DFT results

## OCHC(O)O* dissociation to CHC(O)O* + O* at the (111) surface of copper
rev-vdW-DF2 results
O–C distance in the transition state, breaking bond: 2.03 Å
absolute value of the transition-state imaginary frequency, frozen slab: 354 cm⁻¹
total net Bader charge of the adsorbed species in the TS geometry: -1.57 e
ΔE_ZPE‡ for the forward reaction: -0.08 eV

## HCOOH* dissociation to CHOH* + O* at the (111) surface of rhodium
rev-vdW-DF2 results
O–C distance in the transition state, breaking bond: 2.00 Å
absolute value of the transition-state imaginary frequency, frozen slab: 376 cm⁻¹
total net Bader charge of the adsorbed species in the TS geometry: -0.52 e
ΔE_ZPE‡ for the forward reaction: -0.04 eV